Simulation summary

formula  symmetry  functional  remark  mean electron mass [m_e]
BaPb3S4  Cmmm  PBEsol  doubtful  0.16